| Compound | Functional | Remark | Result |
|---|---|---|---|
| Ge₂₄Se₅₅Te₂₁ glass | r2SCAN+rVV10 | a learned potential made the glass | mean Born charge of Ge 2.42 e; mean Born charge of Se -1.15 e; mean Born charge of Te 0.23 e |
| amorphous Zr61Si39 oxide | r2SCAN+rVV10 | a learned potential made the glass | mean Born charge of O -2.20 e; mean Born charge of Si 3.57 e; mean Born charge of Zr 4.92 e |